Computed values

SrNi2GeAs in I4mm, #107 by PBEsol -> shear elastic modulus 40 GPa, Young's modulus 104 GPa
Li2Ni3F8 (lithium nickel fluoride) in C2/m, #12 by r2SCAN+U -> shear elastic modulus 23 GPa, Young's modulus 62 GPa
Ti3WMo2B4 in Amm2 by r2SCAN -> shear elastic modulus 198 GPa, Young's modulus 473 GPa
VMnGa5 in P4/mbm by r2SCAN -> shear elastic modulus 56 GPa, Young's modulus 139 GPa
Sr3Ni2O6 (strontium nickel oxide) in I4/mmm, #139 by r2SCAN -> shear elastic modulus 66 GPa, Young's modulus 168 GPa
NaBaAlH6 (sodium barium aluminum hydride) in F-43m, #216 by r2SCAN -> shear elastic modulus 21 GPa, Young's modulus 51 GPa
Fe2CoAl intermetallic in Immm, #71 by r2SCAN -> shear elastic modulus 94 GPa, Young's modulus 235 GPa
NbV3O8 in P2/m by r2SCAN+U -> shear elastic modulus 108 GPa, Young's modulus 277 GPa
BaB2S4 in Cc by r2SCAN+rVV10 -> shear elastic modulus 20 GPa, Young's modulus 50 GPa
ThCo2Sn2 intermetallic in P4/nmm, #129 by r2SCAN -> shear elastic modulus 39 GPa, Young's modulus 103 GPa
MnV2O5 (manganese vanadium oxide) in Cmcm, #63 by r2SCAN+U -> shear elastic modulus 30 GPa, Young's modulus 83 GPa
CuCdGaS3 in Cm by r2SCAN -> shear elastic modulus 28 GPa, Young's modulus 74 GPa
Fe4Co8GaSi3 in R-3m by r2SCAN -> shear elastic modulus 120 GPa, Young's modulus 306 GPa
CaPt2Si (calcium platinum silicide) in P6_222, #180 by r2SCAN -> shear elastic modulus 37.3 GPa, Young's modulus 102 GPa
Zn5O2(AsO4)2 in P-1, #2 by r2SCAN+U+rVV10 -> shear elastic modulus 38.4 GPa, Young's modulus 105 GPa
LiScGe (lithium scandium germanide) in P4/nmm, #129 by r2SCAN -> shear elastic modulus 49 GPa, Young's modulus 117 GPa
CaAl12Si4O27 in P-3 by r2SCAN+rVV10 -> shear elastic modulus 143 GPa, Young's modulus 356 GPa
CeScSi-type TbTiGe, nonmagnetic calculation by r2SCAN -> shear elastic modulus 47.1 GPa, Young's modulus 121 GPa
BaNb4O6 in P4/mmm by r2SCAN -> shear elastic modulus 121 GPa, Young's modulus 303 GPa
SnBi4Po7 in P-3m1 by r2SCAN+rVV10 -> shear elastic modulus 21 GPa, Young's modulus 52 GPa
YFe3 in R-3m by r2SCAN -> shear elastic modulus 55 GPa, Young's modulus 142 GPa
Ti4Cd3 in I4/mmm by r2SCAN -> shear elastic modulus 28 GPa, Young's modulus 76 GPa
NdFeSi3 (neodymium iron silicide) in I4mm, #107 by r2SCAN -> shear elastic modulus 73.8 GPa, Young's modulus 184 GPa
TiTaSi (titanium tantalum silicide) in Fddd, #70 by r2SCAN -> shear elastic modulus 127 GPa, Young's modulus 311 GPa